Within r²SCAN+rVV10, polar orthorhombic (Pca21) ZrO$_{2}$ with Al on 6.25% of the cation sites and compensating vacancies on 1.56% of the O sites, with the dopants filling adjacent cation planes in turn, normal to the polar phase's b axis (mechanically free, Zr$_{30}$Al$_{2}$O$_{63}$ cell, monodomain, long axis as 1, polarization as 3, sign of P taken from the fluorite reference) (remark: not checked against measurements) is found to have a 33 component of the piezoelectric strain tensor d of -3.3 pm/V, a 31 component of the piezoelectric strain tensor d of -4.0 pm/V, a 32 component of the piezoelectric strain tensor d of -2.9 pm/V, a 15 component of the piezoelectric strain tensor d of -3.7 pm/V, a 24 component of the piezoelectric strain tensor d of 12.6 pm/V and a d33,f (clamped film, along c) of -5.08 pm/V.
wurtzite-type Ga$_{0.75}$Sc$_{0.25}$N with gadolinium substituted on 16.7% of the cation sites (stress-free, Ga$_{28}$Sc$_{12}$Gd$_{8}$N$_{48}$ SQS supercell, one configuration, monodomain) was studied in HSE06 (remark: the same calculation in r2SCAN+rVV10 missed its lab check), where its 33 component of the piezoelectric strain tensor d equals 19.2 pm/V, its 31 component of the piezoelectric strain tensor d equals -7.5 pm/V, its 15 component of the piezoelectric strain tensor d equals -3.7 pm/V and its d33,f (clamped film, along c) equals 10.26 pm/V.
wurtzite-structure Al$_{0.75}$Sc$_{0.25}$N containing 2.08 at.% calcium and 2.08 at.% zirconium relative to total cations (stress-free, Al$_{34}$Sc$_{12}$ZrCaN$_{48}$ SQS supercell, one configuration, monodomain) was studied in r2SCAN (remark: the same calculation in r2SCAN+rVV10 missed its lab check), where its 33 component of the piezoelectric strain tensor d equals 14.5 pm/V, its 31 component of the piezoelectric strain tensor d equals -5.4 pm/V, its 15 component of the piezoelectric strain tensor d equals -2.8 pm/V and its d33,f (clamped film, along c) equals 8.82 pm/V.
Within r2SCAN, polar orthorhombic Hf$_{0.5}$Zr$_{0.5}$O$_{2}$ (space group 29) with cation-site Yb at 12.5% and compensating O vacancies on 3.12% of the O sublattice (zero stress, single Hf$_{14}$Zr$_{14}$Yb$_{4}$O$_{62}$ SQS, single domain, axis 1 ∥ long axis, axis 3 ∥ P (fluorite reference)) (remark: not checked against measurements; functionals disagree widely) is found to have a 33 component of the piezoelectric strain tensor d of -0.5 pm/V and a d33,f (clamped film, along c) of -1.12 pm/V.